{"formula": "dissociation of adsorbed SiH into adsorbed H and Si on Rh(100)", "xc": "RPBE//rev-vdW-DF2", "remark": "the saddle is mainly another motion than the bond's breaking", "barrier height from the adsorbed reactant to the transition state [eV]": 0.60}
{"formula": "the reaction MoH2Cp2* → MoH2(cyclo[CCHCHCHCH])(Cp)* + H* on Mo(321) precovered with 10.8 O per nm²", "case": "1.67 nm² cell", "xc": "RPBE//rev-vdW-DF2", "remark": "an adsorbate's ring lies on the surface, and has nearly left its metal; an adsorbed state may be short-lived; it may split as it lands; the barrier may be too low, as DFT didn't follow the whole path; the path may rise further; only an estimate, as no saddle converged; the reactant is unbound in this method, so this means little", "barrier height from the adsorbed reactant to the transition state [eV]": 0.29}